First-principles data

## hexagonal GaTe, substitutional germanium on the tellurium site, site fraction 1/16
HSE06+D3(BJ) results
remark: doubtful: it includes the strain energy of another functional's geometry
substitution energy E_sub: 2.0 eV

## RuSi4P4 (space group No. 1), substitutional lead on the silicon site (site 2 of 4), site fraction 1/16
PBEsol results
remark: doubtful: the cell isn't fully relaxed
substitution energy E_sub: 1.9 eV